Calculated properties

- AlN, platinum-on-aluminum substitution (Pt(Al)), charge -1, spin 1, about Cs symmetry, nucleus: N with 3 Al at 1.84 to 1.85 Å and 1 Pt at 2.17 Å, 2.17 Å from the atom with the most spin: HSE06 hybrid DFT local p-channel spin population (PAW-sphere projection) 0.113 electrons
- tetragonal SrTiO3 (space group I4/mcm), Pt on Ti's site, charge +1, spin 1/2, about C1 symmetry, nucleus: O with 1 Pt at 1.93 Å, 1 Ti at 2.07 Å and 3 Sr at 2.64 to 2.78 Å, 1.93 Å from the atom with the most spin: HSE06 hybrid DFT (remark: some of the distortion may be the host's own) local p-channel spin population (PAW-sphere projection) 0.112 electrons
- c-BN, iron-on-boron substitution (Fe(B)), charge -1, spin 2, about D2d symmetry, nucleus: N with 4 B at 1.54 to 1.57 Å, 3.99 Å from the atom with the most spin, mean of 8 alike: HSE06 hybrid DFT local p-channel spin population (PAW-sphere projection) 0.004 electrons
- α-Al2O3 (space group R-3c), complex formed by a calcium-on-aluminum substitution and a carbon-on-aluminum substitution (Ca(Al)–C(Al)), charge +1, spin 1/2, about C1 symmetry, nucleus: O with 4 Al at 1.87 to 2.04 Å, 2.74 Å from the atom with the most spin: HSE06 hybrid DFT (remark: a lower, rearranged state exists) local p-channel spin population (PAW-sphere projection) 0.026 electrons